Simulation summary

Task: estimate the r²SCAN result for RuCo3Ni3 [R3m] (+1.5% biaxial strain in the (0001) plane).
Answer: (0001) out-of-plane strain -0.847 %

Q: What does PET-MAD-S 1.6 (machine-learned potential) give for orthorhombic Ag3 Ta5 [Cmm2]?
A: The volume is 17.7 Å³ per atom.

Task: estimate the PET-OMAD-S (machine-learned potential) result for monoclinic Hg1 Mg3 S1 Se3 [Pm].
Answer: volume 25.8 Å³ per atom

Task: estimate the r2SCAN0 result for ZnS [P3m1] (at 2 GPa).
Answer: computed band gap E_g 4.42 eV
When ZnS (β (cubic)) at ambient pressure is measured, the band gap is 3.6 eV (direct).

Q: What does GGA-PBEsol give for LaIrPtSi2 [P4/nmm] (remark: without LO-TO splitting)?
A: The ω_max(Γ) is 416 cm-1.

Task: estimate the PBE0 result for orthorhombic CH2ClI [Pna2_1] ((001) biaxial strain, ε = -0.5%).
Answer: computed smallest direct gap 5.359 eV

Q: What does GGA-PBEsol give for hexagonal Ag1 Cu1 K2 Te2 [P-6m2]?
A: The Debye temperature Θ_D from the average sound velocity is 205.7 K.

Task: estimate the GGA-PBEsol result for trigonal Au1 Cu1 In2 [P3m1].
Answer: formation energy 0.08 eV/atom

Q: What does HSE06+D3 give for monoclinic S5 Te1 Ti1 W2 [Cm] (under biaxial strain of +1% in the (001) plane, other dimensions fixed)?
A: The computed smallest direct gap is 0.885 eV, the E_strain is 1.474 meV atom⁻¹ and the average in-plane stress (tensile positive) is 1.452 GPa.

Task: estimate the rev-vdW-DF2 result for trigonal Mn1 Te4 Ti1 [P-3m1].
Answer: volume 25.7 Å³ per atom

Task: estimate the r²SCAN result for tetragonal Br4 Cl2 Cs2 Ru1 [I4/mmm].
Answer: maximum site-projected spin moment 1.580 μ_B

Q: What does HSE06+D3(BJ) give for trigonal Nb1 Se4 Te2 V2 [P3m1]?
A: The density of states within about 0.2 eV of the Fermi energy is 0.136 states/eV per atom, the spin polarization near E_F is 11.50 % and the maximum site-projected spin moment is 1.367 μ_B.